Computed values

## HgP2 (P63/mmc)
optB86b-vdW results
ΔEf: 0.0 eV per atom

## Mo4N8Zn2Zr (P2/m)
DFT-r2SCAN results
ΔEf: -0.7 eV per atom

## Ag3S4Ta (I-42m)
r2SCAN+rVV10 results
ΔEf: -0.5 eV per atom

## CaO4Sb2 (C2/m)
DFT-r2SCAN results
ΔEf: -2.0 eV per atom